First-principles data

Task: estimate the r2SCAN meta-GGA result for bixbyite gallium(III) oxide (remark: without LO-TO splitting).
Answer: highest-frequency Γ mode without LO–TO splitting 724 cm^-1
Experiment gives Ga2O3 (β, C2/m) a highest zone-centre phonon of 766.7 cm⁻¹ (298 K, Ag(10), highest Raman-active mode).

Q: What does PET-OMat-S (machine-learned potential) give for CrB-type niobium monoboride in Cmcm, No. 63 ((010) biaxial strain, ε = +1.5%) (remark: without LO-TO splitting)?
A: The highest-frequency Γ mode without LO–TO splitting is 561 cm^-1.

Task: estimate the r2SCAN meta-GGA result for YLu3Zr2P6 in Amm2, No. 38 ((010) biaxial strain, ε = -0.75%) (remark: without LO-TO splitting).
Answer: highest-frequency Γ mode without LO–TO splitting 357 cm^-1

Q: What does r²SCAN+D3(BJ) give for HgPSeS2 in C2/m, No. 12 (remark: without LO-TO splitting)?
A: The highest-frequency Γ mode without LO–TO splitting is 577 cm^-1.

Q: What does r2SCAN meta-GGA give for ruthenium(IV) oxide in P42/mnm, No. 136 ((110) biaxial strain, ε = +3%) (remark: without LO-TO splitting)?
A: The highest-frequency Γ mode without LO–TO splitting is 693 cm^-1.
Experimentally, unstrained RuO2 (rutile, P42/mnm) has a highest zone-centre phonon of 716 cm⁻¹ (single crystal, B2g, highest of Raman-active modes only, Raman scattering).

Q: What does r²SCAN+D3(BJ) give for HgSbP in Cm, No. 8 (remark: without LO-TO splitting)?
A: The highest-frequency Γ mode without LO–TO splitting is 355 cm^-1.

Q: What does PET-OMAD-S (machine-learned potential) give for HfGeS in P4/nmm, No. 129 (remark: without LO-TO splitting)?
A: The highest-frequency Γ mode without LO–TO splitting is 294 cm^-1.

Q: What does DFT (PBEsol) give for Ta7Pt in I4/mmm, No. 139 (uniaxial ε_[100] = -1.5%, ε⊥ = 0) (remark: without LO-TO splitting)?
A: The highest-frequency Γ mode without LO–TO splitting is 196 cm^-1.